DFT results

* chalcopyrite zinc silicon diphosphide [I-42d], neutral Zn monovacancy (V<sub>Zn</sub>), 32-atom host supercell: PBE (remark: doubtful: the moment doesn't fit the electron count, so bands are partly filled on this k-mesh) net spin magnetisation per cell 0.593 Bohr magnetons, max. atomic spin moment m<sub>s</sub> 0.058 Bohr magnetons
* BiGaNiIr (100) surface [Pmn2<sub>1</sub>], film thickness 7.8 Å: r2SCAN+rVV10 vacuum work function 4.38 eV
* KAuS [Cmcm], (100) surface, 6.3 Å film: HSE06@PBE calculated band-gap energy 3.07 eV
* Zr<sub>3</sub>O [P6<sub>3</sub>22], N-for-O substitution (N<sub>O</sub>), 1 in every 6 substituted: PBEsol substitution energy E<sub>sub</sub> 1.73 eV
* TaHf (11-20) surface [R-3m], film thickness 7.6 Å: r2SCAN mean density of states in a window of roughly ±0.2 eV centred on E<sub>F</sub> 1.337 states/eV per atom
* CdZnNi<sub>4</sub>O<sub>8</sub> [I-4]: PBEsol mean density of states in a window of roughly ±0.4 eV centred on E<sub>F</sub> 0.381 states/eV per atom, spin polarisation in the vicinity of the Fermi level 65.90 %, max. atomic spin moment m<sub>s</sub> 0.706 Bohr magnetons, enthalpy of mixing ΔH<sub>mix</sub> from the I41/a end members Ni<sub>2</sub>ZnO<sub>4</sub> and Ni<sub>2</sub>CdO<sub>4</sub> 12.92 meV atom⁻¹
* Co2NiSi6 [Immm]: PBE ΔH<sub>f</sub> -0.46 eV atom⁻¹
* 2H-WSSe [P63mc]: PBE harmonic average of the effective mass of holes over crystal directions 0.685 mₑ
* AlInSb<sub>2</sub> (11-20) surface [R3m], film thickness 8.9 Å: PBEsol IP 4.66 eV
* VTi<sub>2</sub>N<sub>3</sub> (110) surface [I4/mmm], film thickness 8.3 Å: r2SCAN average nearest-neighbour interatomic distance 2.025 angstrom, film thickness measured between the outermost atomic centers 6.596 angstrom, shortest interatomic distance d<sub>min</sub> 1.977 angstrom
* SnGe<sub>3</sub>O<sub>8</sub> [P2]: r2SCAN ΔH<sub>f</sub> -1.82 eV atom⁻¹
* NbTaY<sub>2</sub>O<sub>8</sub> [C2], neutral native O interstitial (O<sub>i</sub>), vs. pure elements, 24 atoms/cell: MACE-MPA-0 (machine-learned potential) formation enthalpy 1.50 eV